[transition-state theory on ωB97M-V//r2SCAN+rVV10] amorphous HfO2 with 6.7 F per nm², tetrakis(dimethylamido)hafnium adsorbed, 1.19 nm² cell, gas at 10 Pa (remark: not checked against measurements; one patch of a glass that a learned potential made; the slab has a lower form): log10 of the equilibrium fractional coverage by the intact molecule, ignoring reactions (250 °C) = 0.0